gaseous Si(OMe)2(StBu), name: (tert-butanethiolato)dimethoxosilicon; ωB97M-V//ωB97X-D3(BJ) (remark: not checked against measurements); adiabatic ionization energy (AIE) 5.65 eV
gaseous GaH2(NHMe), name: dihydrido(methylamido)gallium; PBE0-D3(BJ)//ωB97X-D3(BJ) (remark: not checked against measurements); adiabatic ionization energy (AIE) 8.28 eV
gaseous CH2I2, name: diiodomethane; r²SCAN-D4//ωB97X-D3(BJ) (remark: not checked against measurements); adiabatic IE with rearrangement upon ionization 8.93 eV; EA (vertical) 0.37 eV; adiabatic EA (anion relaxes to weakly associated fragments) 1.35 eV
gaseous GaH2F, name: fluorodihydridogallium; PBE0-D3(BJ)//ωB97X-D3(BJ) (remark: not checked against measurements); adiabatic IE with rearrangement upon ionization 9.24 eV; AEA 0.53 eV; vertical electron detachment energy of the anion 1.42 eV